With revPBE, we obtain for the (110) surface of NbP in I41md (8.2 Å film) an electron affinity (EA) of 3.8 eV.

Calculations on the (010) surface of monoclinic Hf2In2O7 in #12 (9.0 Å film) with GGA-PBE yield an electron affinity (EA) of 4.3 eV.

Calculations on a 2D slab of Al4SSeTe2 with GGA-PBE yield an electron affinity (EA) of 4.0 eV.

Calculations on the (010) surface of orthorhombic AlAs3Ga2 in #44 (6.1 Å film) with GGA-PBE yield an electron affinity (EA) of 4.8 eV.

Calculations on the (001) surface of GeSiO4 in P21/c (4.7 Å film) with HSEsol yield an electron affinity (EA) of 3.5 eV.

Calculations on the (010) surface of monoclinic GeN4Si2 in #11 (7.4 Å film) with PBEsol+D3 yield an electron affinity (EA) of 4.8 eV.

Calculations on a 2D slab of hexagonal gallium(II) sulfide in #186 (2 layers) with PBEsol+D3 yield an electron affinity (EA) of 3.9 eV.

With AM05, we obtain for the (110) surface of rutile germanium dioxide (9.4 Å film) an electron affinity (EA) of 6.2 eV.

Calculations on the (0001) surface of Al2S3 in R-3c (10.9 Å film) with optB86b-vdW yield an electron affinity (EA) of 5.8 eV.

Calculations on the (110) surface of cristobalite-like germanium diselenide in #122 (10.2 Å film) with DFT-LDA yield an electron affinity (EA) of 4.9 eV.

Calculations on the (11-20) surface of trigonal LiSbTe2 in #164 (4.3 Å film) with HSE06@PBE yield an electron affinity (EA) of 3.4 eV.

Calculations on a 2D slab of monoclinic Ge2S3Sn2Te in #6 (2 layers) with HSE06@PBE (remark: doubtful) yield an electron affinity (EA) of 4.1 eV.

Calculations on the (100) surface of tetragonal HfO6Sr2Zr in #87 (11.5 Å film) with GGA-PBEsol yield an electron affinity (EA) of 2.1 eV.

With r²SCAN, we obtain for the (110) surface of zinc blende aluminum antimonide (13.1 Å film) an electron affinity (EA) of 4.1 eV. As measured, it has an electron affinity of 3.6 eV (single crystal, (110) face, 300 K).

With GGA-PBEsol, we obtain for the (001) surface of scheelite-type CaF4Zn (8.2 Å film) an electron affinity (EA) of 3.2 eV.

With DFT-LDA, we obtain for a 2D slab of monoclinic Br6CdNi2 in #12 (2 layers) an electron affinity (EA) of 5.6 eV.

With r²SCAN+D3(BJ), we obtain for a sheet of SnGeBi4Te8 in Cm (1 layer) (remark: doubtful) an electron affinity (EA) of 4.8 eV.

With GGA-PBEsol, we obtain for a sheet of MoSe2 (under +0.5% of biaxial strain in its plane) an electron affinity (EA) of 3.8 eV.

Calculations on the (010) surface of alpha-HGaO2 in Pnma (4.5 Å film) with GGA-PBE yield an electron affinity (EA) of 5.6 eV.

Calculations on the (110) surface of tetragonal BrI2Rb3 in #123 (9.1 Å film) with vdW-DF-C09 yield an electron affinity (EA) of 1.2 eV.

With GGA-PBEsol, we obtain for the (110) surface of NaCl-type silver chloride (21.2 Å film) an electron affinity (EA) of 4.7 eV. In the lab, AgCl (Fm-3m) shows an electron affinity of 3 eV.

With GGA-PBE, we obtain for the (11-20) surface of CuPt-ordered AlInP2 (4.0 Å film) an electron affinity (EA) of 3.7 eV.

Calculations on the (001) surface of orthorhombic Mg4O5Zn in #71 (14.8 Å film) with PBEsol+D3(BJ) yield an electron affinity (EA) of 2.4 eV.

Calculations on the (010) surface of orthorhombic AlIn2N5Sc2 in #44 (4.5 Å film) with optB88-vdW yield an electron affinity (EA) of 3.5 eV.